DFT results

| Compound | Space group | System | Method | Result |
|---|---|---|---|---|
| bulk Janus 3R-MoSSe | - | - | PBE+D3(BJ) | unit-cell parameter a 3.217 Å; cell parameter along the c axis 18.46 Å; ρ_calc 6.232 g/cm^3; average nearest-neighbour interatomic distance 2.444 Å; average spacing between neighboring layers 6.154 Å |
| monoclinic As4Ca4GaLi | Cm | - | PBE | unit-cell parameter a 16.03 Å; b 4.237 Å; cell parameter along the c axis 7.226 Å; ρ_calc 3.631 g/cm^3; average nearest-neighbour interatomic distance 2.684 Å; β (conventional cell) 90.30 deg |
| trigonal CGe3Si2 | P3m1 | - | PBEsol | unit-cell parameter a 3.715 Å; cell parameter along the c axis 9.147 Å; ρ_calc 4.346 g/cm^3; average nearest-neighbour interatomic distance 2.166 Å; shortest interatomic contact 1.891 Å |
| tetragonal Ga2S2Te | I4_1md | Pb substituting for Ga, 1 of 12 replaced | r²SCAN | unit-cell parameter a 7.197 Å; cell parameter along the c axis 10.38 Å; ⟨d⟩ from the doped site to its 4 NNs 2.798 Å; change in average atomic volume 3.297 % |
| MgZnSe2 | P63mc | Cu substituting for Zn, 25% Cu | PBE | unit-cell parameter a 4.128 Å; cell parameter along the c axis 13.52 Å; ⟨d⟩ from the doped site to its 4 NNs 2.460 Å; change in average atomic volume -1.316 % |
| trigonal Nb2SSe3 | P3m1 | - | r2SCAN+D3(BJ) | unit-cell parameter a 3.428 Å; cell parameter along the c axis 12.47 Å |
| monoclinic Mg3O5Zn2 | C2/m | - | PBE | unit-cell parameter a 10.05 Å; b 3.031 Å; cell parameter along the c axis 7.416 Å |
| rhombohedral AgBr2Na | R-3m | Se substituting for Br, 1 of 14 replaced | PBEsol | unit-cell parameter a 4.129 Å; cell parameter along the c axis 19.71 Å; ⟨d⟩ from the doped site to its 6 NNs 2.798 Å; change in average atomic volume -0.498 % |